Calculated properties

* AlGa4NSb4 [#160]: PET-OMAD-S (machine-learned potential) lowest zone-center optical phonon frequency (negative if imaginary) -124.6 cm^-1
* GaAl3BN5 [#160], lattice parameters set to InAl3BN5 values: DFT-HSE06 computed lowest direct band-gap energy E_dir 3.975 eV
* Pt5Ga3 [#55]: DFT (LDA) (remark: doubtful: it includes the strain energy of another functional's geometry) formation energy from the elements -0.57 eV/atom
* BaNiGe3 [#107]: DFT (LDA) electronic DOS in a window of about ±0.2 eV centered on the Fermi energy 0.361 states/eV per atom
* AlPGeS [#156], lattice parameters set to AlPSiS values: PET-OMAD-S+D3(BJ) (machine-learned potential) bulk modulus B_0 59 GPa
* C4H5N3O2 [#1]: r2SCAN+D3(BJ) m_h* (harmonic average over directions) 1.591 m_e
* RbHgBr3 [#221]: optB88-vdW lowest zone-center optical phonon frequency (negative if imaginary) 15.33 cm^-1
* PbB2S4 [I422]: DFT-r2SCAN mean atomic volume 19.3 A^3/atom